{"formula": "Ba7Bi4O", "sg": "C2/m", "xc": "r2SCAN+rVV10", "volume per atom [Å3/atom]": 43.7}
{"formula": "BaRu2Ga2B", "sg": "P4/mmm", "case": "(0 0 1) surface plane", "xc": "DFT (r2SCAN)", "remark": "on (001), O next to Ba and Ga, H to Ga", "E_ads(dissociated H2O, adjacent fragments, r2SCAN) [eV]": -1.97}
{"formula": "Ag4Sn3Se8", "sg": "R-3m", "case": "(10-14) surface", "xc": "r2SCAN+rVV10", "E_vac − EF [eV]": 5.49}
{"formula": "PtBi2", "sg": "P31m", "xc": "rev-vdW-DF2", "formation energy per atom [eV/atom]": -0.20}
{"formula": "Er2Rh2Th2HfO12", "sg": "C2/m", "xc": "DFT (r2SCAN)", "bulk modulus K [GPa]": 189}
{"formula": "ordered Mg0.25Hg0.5Cd0.25Te", "sg": "I-42m", "xc": "r2SCAN+rVV10", "volumetric mass density [g/cm^3]": 6.34, "energy relative to the most stable decomposition products [meV/atom]": 11, "cohesive energy Ec [eV/atom]": 2.29}
{"formula": "Y12Pd5In", "sg": "Immm", "case": "(100) surface", "xc": "DFT (r2SCAN)", "surface energy γ [J m-2]": 1.09}
{"formula": "CsScW2O8", "sg": "P-3m1", "xc": "hybrid DFT (HSE06)", "net magnetization [μ_B/atom]": 0.00}
{"formula": "Ca7Ni12TiO32", "sg": "Cm", "xc": "r2SCAN+U", "volumetric mass density [g/cm^3]": 4.51, "energy relative to the most stable decomposition products [meV/atom]": 58}
{"formula": "Y5ScN6", "sg": "C2/m", "xc": "hybrid DFT (HSE06)", "calculated lowest direct bandgap [eV]": 1.58}
{"formula": "InAlTe3", "sg": "Cc", "xc": "hybrid DFT (HSE06)", "calculated lowest direct bandgap [eV]": 1.81}
{"formula": "Cu3SiS4", "sg": "I-42m", "xc": "DFT (r2SCAN)", "volume per atom [Å3/atom]": 17.5}
{"formula": "α-BaZn2As2", "case": "(0 0 1) surface plane", "xc": "DFT (r2SCAN)", "surface energy γ [J m-2]": 0.65}
{"formula": "LaNiGeH", "sg": "P4/nmm", "xc": "DFT (r2SCAN)", "bulk modulus K [GPa]": 82}
{"formula": "ordered MgTe0.25Se0.75", "sg": "Pmn2_1", "case": "(1 0 0) surface plane", "xc": "r2SCAN+rVV10", "surface energy γ [J m-2]": 0.55}
{"formula": "Ca3Al2O6 (tricalcium aluminate)", "sg": "R3c", "xc": "DFT (r2SCAN)", "ε∞ (r2SCAN)": 3.00}